{"compound": "gas-phase proton-transfer ligand exchange between CoCl2 and HN(CH3)2 forming Co(N(CH3)2)Cl + HCl", "method": "ωB97X-D3(BJ)", "d(Co-Cl) for the reacting bond of reactant 1 [Å]": 2.09, "Mayer bond order of the reacting Co-Cl bond in the first reactant": 1.13, "Hirshfeld charge q_Co in reactant 1 [e]": 0.44, "H–N interatomic distance for the bond undergoing reaction in the second reactant [Å]": 1.01, "Mayer bond order of the reacting H-N bond in the second reactant": 0.98}
{"compound": "the transition state of the gas-phase silylation CoCl2 + Si2H6 → Co(SiH3)Cl + SiH3Cl", "system": "quartet path", "method": "ωB97X-D3(BJ)", "d(Co–Cl) of the breaking bond [Å]": 2.35, "MBO of the breaking Co–Cl bond": 0.52, "r_Si–Si (bond being broken) [Å]": 2.66, "Mayer bond index of the cleaving Si–Si bond": 0.45, "length of the forming Co–Si bond [Å]": 2.48, "Co–Si Mayer bond order (forming bond)": 0.58}
{"compound": "gas-phase formation of CoHCl and SiH3SiH2Cl from CoCl2 and Si2H6 via ligand exchange", "method": "ωB97X-D3(BJ)", "d(Co-Cl) for the reacting bond of reactant 1 [Å]": 2.09, "Mayer bond order of the reacting Co-Cl bond in the first reactant": 1.13, "Hirshfeld charge q_Co in reactant 1 [e]": 0.44, "Si–H interatomic distance for the bond undergoing reaction in the second reactant [Å]": 1.49, "Mayer bond order of the reacting Si-H bond in the second reactant": 0.95, "Hirshfeld charge q(Si) at the reaction centre of the second reactant [e]": 0.2}